Calculated properties

According to r²SCAN, a Hf₄TaN₄(101) slab in I4/m, #87 (11.4 Å film) has a surface formation energy of 2.6 J m-2.
At the GGA-PBEsol level, a SrHg₂In₂(100) slab in I4/mmm, #139 (6.9 Å film) shows a surface formation energy of 0.7 J m-2.